Simulation summary

| compound | symmetry | system | method | remark | result |
|---|---|---|---|---|---|
| In3Ga3AlP7 | R3m | Cd substituting for In (site 3 of 3), 1 in 9 | r²SCAN+D4 | - | substitution energy 1.15 eV |
| ordered ScSBr<sub>0.5</sub>I<sub>0.5</sub> | Pmm2 | two-dimensional (2D) nanosheet, 2-layer | TASK | doubtful | IP 6.54 eV |
| BaAg<sub>3</sub>In | I4mm | - | DFT (PBEsol) | without LO-TO splitting | highest optical phonon frequency at Γ 154 cm⁻¹ |
| Hf<sub>2</sub>Nb<sub>3</sub>C<sub>5</sub> | C2/m | molybdenum substitutional on niobium (site 1 of 2), 1 of 9 replaced | r2SCAN meta-GGA | - | near-Fermi-level density of states (DOS, window half-width ≈ 0.4 eV) 0.270 states/eV per atom |